Computed values

r²SCAN+rVV10 gives trigonal indium tin chromium fluoride InSnCrF<sub>6</sub> (P3, trigonal) (remark: doubtful) a mean electron effective mass of 1.24 electron masses. HSE06 predicts that tetragonal Ba<sub>2</sub>Pb<sub>2</sub>HfZr<sub>3</sub>O<sub>12</sub> (P-4m2, tetragonal) has a mean electron effective mass of 0.37 electron masses. LDA predicts that orthorhombic ordered Ba<sub>0.375</sub>Sr<sub>0.625</sub>S (Amm2, orthorhombic) has a mean electron effective mass of 0.54 electron masses. r2SCAN predicts that trigonal KMgSbCl<sub>6</sub> (P312, trigonal) has a mean electron effective mass of 1.40 electron masses. vdW-DF2 predicts that Ag2PdSnF8 (P-1) has a mean electron effective mass of 0.93 electron masses. r²SCAN+D3(BJ)-ATM predicts that monoclinic AsS<sub>2</sub> (C2, monoclinic) has a mean electron effective mass of 1.24 electron masses. PBEsol gives monoclinic CsTaAs<sub>2</sub>O<sub>8</sub> (C2/m, monoclinic) (remark: doubtful: two programs disagree under PBEsol) a mean electron effective mass of 0.97 electron masses. mBJ gives tetragonal tin lead titanium oxide SnPbTi<sub>2</sub>O<sub>6</sub> (I4mm, tetragonal) (remark: doubtful) a mean electron effective mass of 1.36 electron masses. r2SCAN gives monoclinic MnSn<sub>4</sub>Te<sub>2</sub>Se<sub>3</sub> (Cm, monoclinic) (remark: doubtful: the gap is so narrow that the bands may be inverted) a mean electron effective mass of 0.24 electron masses. LDA gives tetragonal Cs<sub>2</sub>I<sub>3</sub>BrF<sub>2</sub> (I4mm, tetragonal) a mean electron effective mass of 0.32 electron masses. EV93 gives KNaTeBr6 (P312) (remark: doubtful) a mean electron effective mass of 1.59 electron masses. r2SCAN gives monoclinic ordered Cs<sub>2</sub>Te<sub>0.5</sub>Se<sub>2.5</sub> (Cm, monoclinic) a mean electron effective mass of 0.53 electron masses. HSEsol gives an ultrathin sheet of rhombohedral Na<sub>2</sub>ZrCl<sub>6</sub> (sodium hexachlorozirconate) (R-3, rhombohedral) (2 layers) (remark: doubtful: the result may have an error that comes from the set-up or the analysis) a mean electron effective mass of 2.49 electron masses. r²SCAN+D3(BJ) predicts that rhombohedral La<sub>2</sub>SeF<sub>2</sub>Cl<sub>2</sub> (R-3m, rhombohedral) has a mean electron effective mass of 0.94 electron masses. r²SCAN+D3(BJ) gives an ultrathin sheet of monoclinic BiInSb<sub>2</sub>Se<sub>6</sub> (Cm, monoclinic) (1 layer) a mean electron effective mass of 0.17 electron masses. PBEsol gives orthorhombic cesium rubidium gold phosphide CsRbAuP (Ama2, orthorhombic) a mean electron effective mass of 0.43 electron masses.